Cl2I2K2Sr in I4/mmm, no. 139 by r2SCAN+rVV10 -> formation energy per atom -2.13 eV/atom
C4H13Na5O16P2 in C2/c, no. 15 by r2SCAN+rVV10 -> formation energy per atom -1.46 eV/atom
Co3O8Sn in P6_3mc, no. 186 by r2SCAN+U -> formation energy per atom -1.07 eV/atom
C2H6AuO2PS2 in P-1 by r2SCAN+rVV10 -> formation energy per atom -0.48 eV/atom
calcium antimonide (Ca3Sb2) in P-3m1, no. 164 by r2SCAN+rVV10 -> formation energy per atom -1.19 eV/atom; vs expt.: formation enthalpy -1.509 eV/atom (hexagonal, 298 K)
ordered Cs0.5Na0.5GaH4 in R-3, no. 148 by r2SCAN -> formation energy per atom -0.22 eV/atom
Ba2Pd4Ga3Sn in P-4m2 by r2SCAN -> formation energy per atom -0.70 eV/atom
KSnBr3 in Cmcm by r2SCAN+rVV10 -> formation energy per atom -1.30 eV/atom
Au2PtSc in I4/mmm, no. 139 by r2SCAN -> formation energy per atom -0.79 eV/atom
B4Mn2V in Immm, no. 71 by r2SCAN -> formation energy per atom -0.63 eV/atom
Pd8Pt2Sn in C2/m, no. 12 by r2SCAN -> formation energy per atom -0.21 eV/atom
Bi3CuZr2 in P-4m2, no. 115 by r2SCAN -> formation energy per atom -0.24 eV/atom
NbNi5Sn5Zr4 in R3m, no. 160 by r2SCAN -> formation energy per atom -0.65 eV/atom
Al3Pt4SnSr2 in P-4m2, no. 115 by r2SCAN -> formation energy per atom -1.00 eV/atom
GaMo6Si in Pm-3, no. 200 by r2SCAN -> formation energy per atom -0.26 eV/atom
Ag2Au2Ca5 in Cmce, no. 64 by r2SCAN -> formation energy per atom -0.51 eV/atom
Cl8Hg2KLa in P-1, no. 2 by r2SCAN+rVV10 -> formation energy per atom -1.68 eV/atom
As2Pd8Pt in C2/m, no. 12 by r2SCAN -> formation energy per atom -0.23 eV/atom
OP3S4Sc8 in R-3m, no. 166 by r2SCAN -> formation energy per atom -2.06 eV/atom
LaRu3Ga2 in P6/mmm by r2SCAN -> formation energy per atom -0.37 eV/atom
AuCu6Zn12 in R-3, no. 148 by r2SCAN -> formation energy per atom -0.09 eV/atom
CaGaNi in P4/nmm, no. 129 by r2SCAN -> formation energy per atom -0.45 eV/atom
Nb3Sn2Ti2 in C2/m, no. 12 by r2SCAN -> formation energy per atom -0.24 eV/atom
Rb3Mn2Br5Cl2 in I4/mmm by r2SCAN+U+rVV10 -> formation energy per atom -1.72 eV/atom